Calculated properties

r²SCAN run on amorphous Ta87La7Hf6 oxide (remark: a learned potential made the glass) finished: static dielectric constant = 19.697
HSE run on non-crystalline Hf16.67Si16.67O66.67, barium-for-hafnium substitution, mean over sites (remark: this method missed its lab check; a learned potential made the glass; only 1 of 6 sites gave a value) finished: vertical level above valence band (charge -1 to 0) = 0.36 eV, vertical level below conduction band (charge -1 to 0) = 5.52 eV
r2SCAN+rVV10 run on amorphous Si62B28Al10 oxynitride with 62% N (remark: a learned potential made the glass) finished: electronic dielectric constant = 3.33, static dielectric constant = 6.59
r2SCAN+rVV10 run on non-crystalline 80.2ZnO·19.8Ga2O3 (remark: a learned potential made the glass) finished: mean Born charge (Ga) = 2.86 e, mean Born charge (O) = -2.01 e, mean Born charge (Zn) = 2.09 e
r2SCAN+rVV10 run on amorphous In74Hf21Sn5 oxide (remark: a learned potential made the glass) finished: mean Born charge (Hf) = 4.85 e, mean Born charge (In) = 3.30 e, mean Born charge (O) = -2.24 e, mean Born charge (Sn) = 4.00 e
r2SCAN+rVV10 run on non-crystalline 49.3In2O3·50.7ZnO (remark: a learned potential made the glass) finished: density = 6.46 g/cm³
r2SCAN+rVV10 run on non-crystalline 54SiO2·25.5B2O3·20.4Al2O3 (remark: a learned potential made the glass) finished: longitudinal speed of sound = 5.28 km/s, transverse speed of sound = 3.11 km/s
r2SCAN+rVV10 run on non-crystalline Si0.52Y0.28B0.2O0.738N0.681 (remark: a learned potential made the glass) finished: electronic dielectric constant = 3.52, static dielectric constant = 10.4
HSE run on non-crystalline Ga40O60, tungsten-for-gallium substitution, mean over sites (remark: this method missed its lab check; a learned potential made the glass) finished: vertical level above valence band (charge +2 to +3) = 1.27 eV, vertical level below conduction band (charge +2 to +3) = 2.48 eV, vertical level above valence band (charge +1 to +2) = 1.96 eV, vertical level below conduction band (charge +1 to +2) = 1.78 eV, vertical level above valence band (charge 0 to +1) = 2.66 eV, vertical level below conduction band (charge 0 to +1) = 1.08 eV
r2SCAN+rVV10 run on amorphous Si53Al47 oxynitride with 22% N (remark: a learned potential made the glass) finished: density = 2.83 g/cm³
r2SCAN+rVV10 run on non-crystalline 33.3Ta2O5·40TiO2·26.7PbO (remark: a learned potential made the glass) finished: Cahill-Pohl minimum thermal conductivity at 300 K = 0.75 W/(m K), Cahill-Pohl minimum thermal conductivity at high temperature = 0.80 W/(m K), longitudinal speed of sound = 4.02 km/s, transverse speed of sound = 2.14 km/s
r2SCAN+rVV10 run on non-crystalline 41.8Al2O3·58.2SiO2 (remark: a learned potential made the glass; this method failed its lab check; its conductivities tend to be low) finished: Allen-Feldman thermal conductivity (600 K) = 1.31 W/(m K)